Formula; Symmetry; Method; Remark; Longitudinal sound speed in the polycrystalline material [km/s]; S-wave velocity of the polycrystalline material [km/s]; Elastic Debye temperature θ_D [K]
Mg3MoRh6W2; Cmmm, no. 65; PBEsol; -; 5.336; 3.031; 410.4
ScCo4Zn; F-43m; PET-OMat-S (machine-learned potential); -; 5.137; 2.560; 364.1
ordered BaAl1.5Ga0.5O4; P1, no. 1; PBEsol; -; 5.543; 2.937; 397.0
CoFePbTa; F-43m, no. 216; PET-OMat-S (machine-learned potential); -; 4.408; 2.231; 299.9
TiVW2N2; Imm2; PBEsol; -; 6.473; 3.640; 537.1
VCo3Te4; P-43m; LDA; -; 3.427; 1.662; 200.9
Mn3Ni; Pm-3m, no. 221; MEAM (force field); -; 5.247; 2.493; 363.5
AgCoRu; I4mm, no. 107; PBEsol; -; 5.434; 2.915; 408.1
La3P3Se2Sr3Te; Cm, no. 8; PBEsol; -; 4.488; 2.604; 279.1
cubic dititanium carbide; -; PET-OMAD-S (machine-learned potential); -; 7.428; 4.330; 607.9
BiK3Te4; I-43m, no. 217; PBEsol; -; 2.001; 0.982; 98.76
Sr2Sc; I4/mmm; LDA; -; 3.545; 1.997; 200.4
AgBiLiNa; F-43m, no. 216; PET-MAD-S 1.6 (machine-learned potential); -; 3.030; 1.642; 196.5
CdPt4Sc; F-43m, no. 216; MACE-MPA-0 (machine-learned potential); -; 3.942; 1.849; 237.9
VBiTe; Pmn21; PBEsol; not the ground state; 3.723; 2.039; 233.3
Co4Lu3Y; Cm, no. 8; PBEsol; -; 3.756; 1.967; 249.3
ordered Zn0.5Cd0.5S0.25Se0.5Te0.25; P1, no. 1; PBEsol; -; 3.933; 1.956; 221.9
AlCoLiV; F-43m, no. 216; PET-OMat-S (machine-learned potential); -; 6.949; 4.032; 581.8
Co4Ti3Al; Im-3m; PET-OMat-S (machine-learned potential); -; 6.458; 3.566; 504.7
TaRuAl; Cmcm; PBEsol; -; 5.564; 2.912; 388.9
ordered YAgSe1.5S0.5; Cm, no. 8; PBEsol; -; 3.697; 1.923; 222.0
Ta2NbC3; Immm; PBEsol; -; 7.162; 4.252; 631.0
Hg3PbSe4; P-43m, no. 215; GAM; -; 2.433; 0.965; 99.21
MoNb2Rh; Fm-3m, no. 225; PET-OMAD-S (machine-learned potential); -; 5.507; 2.602; 346.2